Calculations on V_O–H complex near the a-La<sub>2</sub>O<sub>3</sub>/a-SiO<sub>2</sub> interface (a-SiO<sub>2</sub> side of interface 1, d = 0.3 Å) with HSE06 (remark: one site in one model; a metastable level; includes a wider rearrangement of the stack; its depth differs with its charge; this method missed its lab check) yield a 0/-1 trap level above the valence band edge of amorphous La<sub>2</sub>O<sub>3</sub> of 3.49 eV. With HSE06, we obtain for O-vacancy defect near the interface of an amorphous La<sub>2</sub>O<sub>3</sub> film on amorphous HfO<sub>2</sub> (5.7 Å from interface 1 in a-La<sub>2</sub>O<sub>3</sub>, coordinated by 4 La) (remark: one site in one model; the glass itself may hold the carrier; the defect moves or rebonds away from this site; not converged with the cell's size; a lower structure may be missing; this method missed its lab check) a +2/-1 trap level above the valence band edge of amorphous La<sub>2</sub>O<sub>3</sub> of 4.13 eV, an E<sub>CBM</sub>(a-La<sub>2</sub>O<sub>3</sub>) − ε(+2/-1) of 0.59 eV, a +2/-1 trap level above the valence band edge of amorphous HfO<sub>2</sub> of 4.85 eV and an E<sub>CBM</sub>(a-HfO<sub>2</sub>) − ε(+2/-1) of 0.71 eV.